{"compound": "Ag2Te2S", "space_group": "C2/m", "method": "r2SCAN+rVV10", "elastic constant (C11) [GPa]": 62.3, "elastic constant (C12) [GPa]": 48.2, "elastic constant (C13) [GPa]": 53.5, "elastic constant (C22) [GPa]": 61.1, "elastic constant (C23) [GPa]": 39.8, "elastic constant (C33) [GPa]": 67.5}